Computed values

When intermetallic Mn₂V₂Cr₃Ru in Pmmm, orthorhombic is calculated with PBEsol (remark: doubtful), the density of states within about 0.4 eV of the Fermi energy is 0.930 states/eV per atom, the near-E_F spin polarization is 28.32 %, the Voigt–Reuss–Hill shear modulus is 116.6 GPa, the Young's modulus E in the Hill approximation is 298.0 GPa, the highest Gamma-point phonon wavenumber of the calculated cell is 325.6 1/cm and the maximum site-projected spin moment is 2.252 Bohr magnetons.
When the (112̄0) surface plane of CuSnSb (copper tin antimonide) in P3m1, trigonal (10.1 Å film) is calculated with HSE06, the vacuum work function is 4.6 eV.